Computed values

GdO2 [Fm-3m, cubic] / GGA-PBEsol / relative energy vs. the C2/m polymorph: 178.6 meV/atom / VRH Poisson's ratio: 0.374 / polycrystalline P-wave velocity: 4.961 km s⁻¹ / transverse sound velocity vt of the polycrystalline aggregate: 2.223 km s⁻¹ / Debye temperature from elastic constants: 317.6 K